Computed values

CuLaSe3Sr (0 1 0) surface (space group P21/m), 6.2 Å thin film
functional: SG4
theoretical VBM–CBM gap: 1.1 eV

damiaoite (In2Pt), (3 1 1) face, 9.6 Å thin film
functional: N12
work function φ: 4.0 eV

AuMoV2, (100) thin film, thickness: approx. 9 Å, indexing: ordered cell, substitution: Ag for outermost Au
functional: PBEsol
work function φ: 3.9 eV

AsBaCu (1 1 0) surface (space group I41md), 7.8 Å thin film
functional: HSE06
theoretical minimum vertical band gap: 1.083 eV

Al3C3Hf4Nb2 (space group C2/c), Zn dopant on an Al site (site 2 of 2), 1 of 6 replaced
functional: HSE06
near-Fermi-level density of states (DOS, window half-width ≈ 0.4 eV): 0.283 states/eV per atom

GaInMn (space group Amm2)
functional: r2SCAN
remark: doubtful
bulk modulus B0: 53 GPa

rock-salt InAs (space group Fm-3m), Hg substituting for In, 1 in 16
functional: HSE06
remark: doubtful: this method may have relaxed the cell to another structure than the given one
near-Fermi-level density of states (DOS, window half-width ≈ 0.4 eV): 0.405 states/eV per atom

Ag2FrLiS2 (space group C2/m)
functional: HSE06
optical transition energy (median): 6.589 eV
FrLi3S2–FrAg3S2 mixing energy (P-3m1 endmembers as reference): -18.83 meV per atom

Mg2CeSi2 (space group P4/mmm), Sr substituting for Ce, 16.7% Sr
functional: PBEsol
unit cell dimension a: 4.201 Å
c: 5.788 Å
⟨d⟩ from the doped site to its 16 NNs: 3.406 Å
volume change per atom: 1.694 %

NbSn (space group Cmcm), (010) surface, 10.2 Å film
functional: r2SCAN+SOC
remark: doubtful: it includes the strain energy of another functional's geometry
E_surf: 1.1 J m-2

Sc2VO5 (space group I-4), Ta substituting for V (4-fold site), 1 in 5
functional: r2SCAN
total magnetic moment per cell: 5 μB
highest spin magnetic moment among all atomic sites: 1.015 μB

SeSr3Te2 (0 0 1) surface (space group Immm), 13.8 Å thin film
functional: mBEEF
theoretical minimum vertical band gap: 2.235 eV

InSSb (space group Cm), 2D form, 1 ML
functional: TASK
remark: doubtful
E_vac − E_VBM: 6.9 eV

Rh5Ge3 (space group Pbam), (100) surface, 13.5 Å film
functional: optPBE-vdW
work function φ: 4.7 eV

Bi8Se5STe6 (space group Pm)
functional: rev-vdW-DF2
mean bond length at the Se site for 3-fold coordination: 3.015 Å
mean bond length at the S site for 3-fold coordination: 3.022 Å

Sc3Pd2 (space group P4/mmm)
functional: SevenNet-0 (machine-learned potential)
lowest Γ-point phonon frequency excluding acoustic modes (imaginary reported as negative): 30.95 1/cm

Cd3SnSe4 (space group I-42m), (100) surface, 6.2 Å film
functional: AM05
E_vac − E_VBM: 5.5 eV

Cs2Ni3Te4 (space group Fmmm)
functional: HSE06
theoretical VBM–CBM gap: 1.4 eV

MgCdZn2Te4 (space group Cm)
functional: r2SCAN
atomic volume: 31 Å³/atom

FeCoNi (space group Imm2), Pt substituting for Ni, 1 in 9
functional: PBEsol
unit cell dimension a: 2.462 Å
unit-cell edge length b: 3.536 Å
c: 7.513 Å
⟨d⟩ from the doped site to its 12 NNs: 2.533 Å
volume change per atom: 1.998 %

Ca2InLaS3Se (space group Pm)
functional: MACE-MPA-0+D3(BJ) (machine-learned potential)
atomic volume: 25 Å³/atom

CsCl-type LaTl (space group Pm-3m)
functional: r2SCAN
near-Fermi-level density of states (DOS, window half-width ≈ 0.4 eV): 0.792 states/eV per atom

LaIrSiN (space group P4/nmm), Sb substituting for Si, 1 in 8
functional: HSE06
near-Fermi-level density of states (DOS, window half-width ≈ 0.4 eV): 0.217 states/eV per atom

As2La4SeSi (space group P2/m), P dopant on a Si site, 1 of 4 replaced
functional: SevenNet-l3i5 (machine-learned potential)
substitutional energy: -2.3 eV